Task: estimate the r2SCAN+rVV10 result for Mg3Zn9As8 (No. 24) (no spin).
Answer: calculated band gap 0.86 eV

Task: estimate the HSE06 result for Sr3SnO4 (No. 217) (carriers: holes).
Answer: hole mass in HSE06, in the lightest direction 0.73 mₑ, hole mass in HSE06, in the heaviest direction 0.73 mₑ, assured density-of-states mass of the holes in HSE06 0.73 mₑ, complexity factor of the holes in HSE06 1.0, assured complexity factor of the holes in HSE06 1.0 and least vertical distance from the holes' band to the next, near its edge, in HSE06 1.46 eV

Task: estimate the r2SCAN+rVV10 result for Cs4Cd2GeSiTe8 (No. 111).
Answer: net magnetic moment 0.00 μB per atom

Q: What does rev-vdW-DF2 give for Bi2Sb2C3H6Te5Cl2 (No. 1)?
A: The volume is 22.5 Å³ per atom.